Formula	Space group	System	Theory	Remark	Result
hexagonal Hf3InC2	P63/mmc	-	r2SCAN meta-GGA	-	electrical resistivity at 300 K 17 μΩ cm
tetragonal ordered Mg0.5Cd0.5SnP2	I-4	-	DD-r2SCANH with spin-orbit coupling	-	bandgap difference (lowest direct − fundamental, DD-r2SCANH) 0.00 eV
Pd3AgBi	P21/m	(100) surface	DFT (PBEsol)	-	workfunction 4.5 eV
Sc4In2O9	P-3c1	-	r2SCAN meta-GGA	-	volume 12 Å^3/atom
trigonal LuSnSbO6	P312	-	DFT (PBEsol)	-	heat of formation -2.2 eV per atom
cubic uranium trisilicide	Pm-3m	-	r2SCAN meta-GGA	-	modulus of rigidity (G) 97 GPa; Young's modulus E 230 GPa
orthorhombic indium monosulfide	-	wavelength: 405, thickness: 500, diameter: 20, bias: 1.2, gap: G0W0, bands: semilocal	AMSET (on r2SCAN's bands)	-	electron mobility in the photodiode 117.4 cm²/Vs; mobility μ_p of holes in the photodiode material 70.8 cm²/Vs
cubic Sc11Os4	Fm-3m	-	r2SCAN meta-GGA	-	modulus of rigidity (G) 31 GPa; Young's modulus E 84 GPa
Gd3CuO6	P-1	(2-11) surface	r2SCAN+U	-	ionization potential (IP) 5.9 eV
rhombohedral ordered LaTe0.75S0.25	R-3m	wavelength: 633, thickness: 10	r2SCAN, from the optical spectrum	-	ħω_p (Drude) 3.11 eV
rhombohedral Ta5W2	R-3m	(10-17) facet	r2SCAN meta-GGA	-	workfunction 4.8 eV
monoclinic barium azide	P21/m	-	an independent-particle absorption spectrum (r2SCAN, shifted to HSE06's gap)	-	calculated absorption onset relative to the band gap 0.35 eV; birefringence Δn at 589 nm 0.566; real refractive index (589 nm) 1.90
tetragonal NdTeF	P4/nmm	-	HSE06 hybrid DFT	4f levels left out	calculated band gap 1.1 eV
tetragonal Ag2MgSiSe4	I-4	-	HSE06 hybrid DFT	-	calculated E_g^dir 2.25 eV
KLuZnTe3	Cmcm	-	perturbation theory (r2SCAN)	-	ion-clamped dielectric constant passed to AMSET 6.4
kesterite Cu2ZnSiTe4	-	-	r2SCAN+rVV10	-	BTE-calculated LTC along the a axis at 300 K using r2SCAN 8.83 W m-1 K-1; κ_L along b at 300 K (r2SCAN, phonon BTE) 8.83 W m-1 K-1; κ_L along c at 300 K (r2SCAN-BTE) 8.41 W m-1 K-1; mean free path above which phonons carry half of the heat at 300 K (Boltzmann transport, r²SCAN) 141.8 nm; isotopically pure average lattice thermal conductivity at 300 K (r2SCAN, BTE) 8.89 W m-1 K-1; 4-phonon to total scattering rate ratio for heat-carrying modes (phonon BTE, r2SCAN, 300 K) 15.1 %